First-principles data

1. amorphous InGaZnO4 of low density (5.53 g/cm³), O atom (bonded to 3 In and 1 Zn; 2.51 Å from the defect) at interstitial H (charge -1; as H on metal; nearest metals In at 1.8 Å, In at 2.0 Å, In at 3.3 Å, Zn at 3.4 Å and Ga at 3.4 Å): HSE06 on r2SCAN geometries (remark: such values missed their lab check; a learned potential made the glass; usually not the lowest form at this charge) ¹⁷O quadrupole coupling constant (C_Q) 3.69 MHz